First-principles data

| compound | symmetry | method | result |
|---|---|---|---|
| tetragonal Ti5Ru4Cu | P4/mmm | r2SCAN meta-GGA | copper electric field gradient (Vzz) -0.82 ×10²¹ V/m²; η of the EFG at Cu 0.00; unsigned quadrupole coupling constant (QCC) of Cu 4.35 MHz; highest nuclear quadrupole resonance frequency of copper 2.18 MHz |
| orthorhombic Au2SnS3 | Cmc21 | r2SCAN+rVV10 | me*[010] 0.42 m_e; electron effective mass me* along the c direction 0.47 m_e; electron m* (∥ a) 0.79 m_e |